First-principles data

Calculations on orthorhombic O₂₀Pb₇Ti₃ (Cmmm) with r²SCAN+U+rVV10 yield a formation energy per atom of -1.70 eV atom⁻¹. Calculations on orthorhombic FeO₆Sc₂Y (Ibca) with r²SCAN+U yield a formation energy per atom of -3.33 eV atom⁻¹. With r2SCAN, we obtain for tetragonal Fe₉Si (I4₁/a) a formation energy per atom of -0.10 eV atom⁻¹. Calculations on orthorhombic NZnZr₂ (Cmcm) with r2SCAN yield a formation energy per atom of -1.15 eV atom⁻¹.